cubic IrNaK2H6 (Fm-3m) by PBEsol => shear modulus (Hill average) 20.86 GPa, Young's modulus (Hill average) 51.48 GPa, elastic constant C11 53.09 GPa, elastic constant C12 21.78 GPa, elastic constant C44 25.29 GPa, Poisson's ratio (Hill average) 0.234
rhombohedral ordered Ga0.25Al1.75NP (R3m) by PET-OMAD-S (machine-learned potential) => shear modulus (Hill average) 49.11 GPa, Young's modulus (Hill average) 129.1 GPa, elastic constant C11 172.4 GPa, elastic constant C12 79.95 GPa, elastic constant C13 71.54 GPa, elastic constant C33 265.5 GPa
triclinic Al2Si2S3O3 (P1) by SevenNet-0 (machine-learned potential) => shear modulus (Hill average) 37.77 GPa, Young's modulus (Hill average) 95.19 GPa, highest zone-centre vibration of the computed cell 735.6 cm⁻¹, Poisson's ratio (Hill average) 0.260, longitudinal speed of sound in a polycrystal 6.381 km/s, transverse speed of sound in a polycrystal 3.633 km/s
trigonal IrLaPoO6 (P312) by PBEsol => shear modulus (Hill average) 48.58 GPa, Young's modulus (Hill average) 129.6 GPa, elastic constant C11 233.0 GPa, elastic constant C12 128.0 GPa, elastic constant C13 98.40 GPa, elastic constant C33 131.1 GPa